DFT results

Crystal & Symmetry & Method & Surface energy per unit area [J/m²] \\
\hline
CaMg12O36Zn23(0 1 0) surface & #8 & r2SCAN meta-GGA & 1.2 \\